First-principles data

Task: estimate the SCAN result for Ge$_7$SeTe$_6$ in No. 146 (remark: doubtful: it includes the strain energy of another functional's geometry).
Answer: ΔE$_f$ -0.05 eV/atom

Q: What does DFT (PBEsol) give for RuV$_3$O$_8$ in No. 65?
A: The ΔE$_f$ is -2.11 eV/atom.

Q: What does DFT (PBEsol) give for TaTi$_2$Co$_6$ in No. 21?
A: The ΔE$_f$ is -0.18 eV/atom.

Task: estimate the DFT-LDA result for Na$_2$TaNbO$_6$ in No. 148 (remark: doubtful: it includes the strain energy of another functional's geometry).
Answer: ΔE$_f$ -2.93 eV/atom

Task: estimate the MS2 result for HfZrCN in No. 123.
Answer: ΔE$_f$ -1.46 eV/atom

Q: What does r2SCAN meta-GGA give for ScTiO$_3$ in No. 167 (remark: doubtful: it includes the strain energy of another functional's geometry)?
A: The ΔE$_f$ is -3.35 eV/atom.

Task: estimate the r2SCAN+rVV10 result for TiPt$_2$CoSi$_4$ in No. 6 (remark: doubtful: it includes the strain energy of another functional's geometry).
Answer: ΔE$_f$ -0.53 eV/atom

Q: What does WC give for NaMg14V in P-6m2 (remark: doubtful: it includes the strain energy of another functional's geometry)?
A: The ΔE$_f$ is 0.11 eV/atom.

Q: What does DFT-LDA give for In2SeS in Pm (Pm order with 50% unlike pairs) (remark: doubtful: it includes the strain energy of another functional's geometry)?
A: The ΔE$_f$ is -0.53 eV/atom.

Q: What does RPBE give for Hf2NbN2 in R3m (remark: doubtful: it includes the strain energy of another functional's geometry)?
A: The ΔE$_f$ is -1.20 eV/atom.

Q: What does revPBE give for PdNi2 in P-3m1?
A: The ΔE$_f$ is 0.07 eV/atom.

Q: What does revPBE give for Ru$_2$FeTa in No. 225 (remark: doubtful: it includes the strain energy of another functional's geometry)?
A: The ΔE$_f$ is -0.20 eV/atom.